Calculated properties

| Formula | Symmetry | Method | Result |
|---|---|---|---|
| Y₃PdSi₃ | C2/m, No. 12 | r²SCAN | perceptual lightness L* 72; a* 0.00; CIELAB yellow-blue coordinate b* 0.00; C* (CIELAB color) 0.00 |
| Ba₄(HF₂)(PF₆)₃F₄ | P-1, No. 2 | r²SCAN | E_form -3.32 eV per atom |
| Tl₂SrTa₂O₇ | C2/m, No. 12 | HSE | calculated Eg 2.81 eV |
| MnBr₂ | P-3m1, No. 164 | r2SCAN+U+rVV10 | mean local plus induced spin moment per Mn atom 5 Bohr magnetons |